Computed values

[MACE-MPA-0 (machine-learned potential)] hexagonal PdFe (space group P-6m2, No. 187): formation enthalpy = 0.0 eV atom⁻¹
[DFT-LDA] montroydite (HgO) (space group Pnma, No. 62) (remark: doubtful: it includes the strain energy of another functional's geometry): formation enthalpy = -0.5 eV atom⁻¹ [lab value: formation enthalpy = -90.83 kJ/mol (yellow, orthorhombic, 298 K)]
[DFT (PBEsol)] HfVO4, sheet: formation enthalpy = -2.8 eV atom⁻¹
[DFT (r2SCAN)] trigonal Mo2TiN3 (space group P-3m1, No. 164): formation enthalpy = -0.9 eV atom⁻¹